{"compound": "La4PtCu3", "space_group": "Pmm2, no. 25", "method": "r2SCAN meta-GGA", "remark": "the magnetic order is undecided", "net magnetic moment μ [μ_B/atom]": 0.0}
{"compound": "Sr3Te4", "space_group": "C2/m, no. 12", "method": "r2SCAN+rVV10", "net magnetic moment μ [μ_B/atom]": 0.0}
{"compound": "gamma-ZrH (201) surface", "method": "r2SCAN meta-GGA", "γ_surf [J/m2]": 1.8}
{"compound": "Ba5Co5O14 (01-11) surface", "space_group": "P-3m1, no. 164", "method": "r2SCAN meta-GGA", "remark": "may be polar", "γ_surf [J/m2]": 0.9}